Simulation summary

compound & symmetry & theory & remark & ΔE_f [eV atom⁻¹] \\
\hline
L1₁-ordered PtCu & - & PBE & - & -0.2 \\
Fe₃PtB₄ & Imm2, #44 & PBE & doubtful: it includes the strain energy of another functional's geometry & -0.2 \\